Computed values

We ran r²SCAN+rVV10 on GePSe (Pnna) and found that its c-axis hole mass m_h,c is 0.79 m_0, its m_h* along b is 0.91 m_0 and its m*_h,a is 0.91 m_0. When Bi3La4O2Sr2 (I4/mmm) is calculated with r²SCAN+rVV10, the EFG tensor eigenvalue V_zz for Sr is -5.06 ×10²¹ V/m², the η_Q(Sr) is 0.00, the magnitude of the Sr quadrupole coupling constant is 37.3 MHz, the position of the highest-frequency peak in the strontium NQR spectrum is 6.22 MHz, the EFG tensor eigenvalue V_zz for La is -12.4 ×10²¹ V/m² and the η_Q(La) is 0.37. We ran r²SCAN on Ca5Ag2Au2 (Cmce) and found that its plasma frequency ω_p is 3.11 eV, its root-mean-square Fermi velocity is 4.37 ×10⁵ m/s, its ρ_0λ product is 23.8 ×10⁻¹⁶ Ω m², its smallest principal plasma frequency is 2.89 eV, its largest principal value of ω_p is 3.51 eV and its resistivity scaling figure of merit ρλ for the best axis is 19.2 ×10⁻¹⁶ Ω m². When Ir2Pt (P-3m1) is calculated with r²SCAN, the bulk modulus is 336 GPa.